DFT results

With DFT-LDA, we obtain for ordered In0.5Al0.5N (P3m1, no. 156) (-1.5% (0001) biaxial strain) a volume of 12.4 Å³/atom.